Simulation summary

AlSr2GeP (space group P21/m, no. 11)
functional: HISS
calculated lowest direct bandgap: 1.454 eV
directional harmonic mean hole mass ⟨1/m_h*⟩⁻¹: 0.238 m0